crystal & space group & case & functional & remark & result \\
\hline
IrTe2 & P-3m1, #164 & after r2SCAN structural relaxation & LAK + Boltzmann transport with a constant relaxation time & the same calculation in r2SCAN missed its lab check on Hall coefficients for a constant mean free path; without dispersion, so weakly bound layers or chains may lie too far apart; the mean Hall coefficient's sign depends on the scattering that is assumed & ordinary RH (B ∥ a, B → 0, 295 K) -0.212 ×10⁻¹⁰ m³/C; RH (ordinary, B → 0, B ∥ c, T = 295 K, negative if electron-like) 0.085 ×10⁻¹⁰ m³/C; orientation-averaged normal Hall coefficient at 295 K (low field, negative for n-type conduction) -0.113 ×10⁻¹⁰ m³/C \\
conversion of TaNBr4* + H* to TaNBr3* + HBr* on the N termination of ε-TaN(10-11) & - & - & RPBE//rev-vdW-DF2 & this method puts whole depositions too far uphill & reaction energy for separately adsorbed reactants and products 1.19 eV \\